Computed values

| Crystal | Symmetry | Theory | Remark | Energy of mixing from CaSn2S3 and CaSn2Se3 in the I4/mmm structure [meV/atom] |
|---|---|---|---|---|
| orthorhombic ordered CaSn2Se0.5S2.5 | Cmmm, #65 | mBEEF | doubtful: the cell and its end members may not have kept one structure | 14.42 |
| CaSn2Se2S | Amm2 | mBEEF | doubtful: the cell and its end members may not have kept one structure | 3.432 |